With PBE0-D3(BJ)//ωB97X-D3(BJ), we obtain for cleavage of the TaF₄(OH₂)–F bond in gas-phase TaF₅(OH₂) (remark: not checked against measurements) a BDE at 0 K of 6.11 eV.

Calculations on the gas-phase dissociation V(O)Me → VO + CH3 with PBE0-D3(BJ)//ωB97X-D3(BJ) (remark: not checked against measurements) yield a BDE at 0 K of 2.19 eV.

Calculations on the gas-phase dissociation tBuCl → CH3CClCH3 + CH3 (parent molecule: tert-butyl chloride) with ωB97M-V//ωB97X-D3(BJ) (remark: not checked against measurements) yield a BDE at 0 K of 3.69 eV.

With PBE0-D3(BJ)//ωB97X-D3(BJ), we obtain for cleavage of the CI–Br bond in gas-phase CBrI (remark: not checked against measurements) a BDE at 0 K of 2.78 eV.

Calculations on the gas-phase dissociation B(iPr)Cl2 → BCl2 + iPr with CCSD(T)//ωB97X-D3(BJ) (remark: not checked against measurements) yield a BDE at 0 K of 4.25 eV.

Calculations on the gas-phase dissociation SnCl2(OiPr) → SnCl(OiPr) + Cl with r²SCAN-D4//ωB97X-D3(BJ) (remark: not checked against measurements) yield a BDE at 0 K of 2.02 eV.

With CCSD(T)//ωB97X-D3(BJ), we obtain for the gas-phase dissociation SiH3Ph → SiH3 + Ph (remark: not checked against measurements) a BDE at 0 K of 4.16 eV.

With ωB97M-V//ωB97X-D3(BJ), we obtain for the gas-phase dissociation Pd(allyl)F → Pd(allyl) + F (remark: not checked against measurements) a BDE at 0 K of 4.32 eV.

Calculations on the gas-phase dissociation InH(NEtMe) → In(NEtMe) + H with r²SCAN-D4//ωB97X-D3(BJ) (remark: not checked against measurements) yield a BDE at 0 K of 1.18 eV.

With ωB97M-V//ωB97X-D3(BJ), we obtain for the gas-phase dissociation TiCl(OMe)2 → TiCl(OMe) + OCH3 (remark: not checked against measurements) a BDE at 0 K of 4.50 eV.

Calculations on the unimolecular gas-phase decomposition of MnI(CO)₂ to MnI(CO) + CO with r²SCAN-D4//ωB97X-D3(BJ) (remark: not checked against measurements) yield a BDE at 0 K of 0.90 eV.

Calculations on the gas-phase dissociation Sn(NEtMe)4 → Sn(NEtMe)3 + NEtMe with ωB97M-V//ωB97X-D3(BJ) (remark: not checked against measurements) yield a BDE at 0 K of 2.49 eV.

With PBE0-D3(BJ)//ωB97X-D3(BJ), we obtain for cleavage of the BFI–I bond in gas-phase BFI₂ (remark: not checked against measurements) a BDE at 0 K of 3.39 eV.

Calculations on the gas-phase dissociation Mo(NtBu)(NH2) → Mo(NtBu) + NH2 with PBE0-D3(BJ)//ωB97X-D3(BJ) (remark: not checked against measurements; a ground state's spin is unsure) yield a BDE at 0 K of 4.19 eV.

Calculations on the unimolecular gas-phase decomposition of SiOCl(OH) to SiOCl + OH with PBE0-D3(BJ)//ωB97X-D3(BJ) (remark: not checked against measurements) yield a BDE at 0 K of 5.05 eV.

Calculations on the gas-phase dissociation LuI → Lu + I with ωB97M-V//ωB97X-D3(BJ) (remark: not checked against measurements; includes a large, rough spin-orbit shift; an atom's spin-orbit lowering may be too small) yield a BDE at 0 K of 3.93 eV.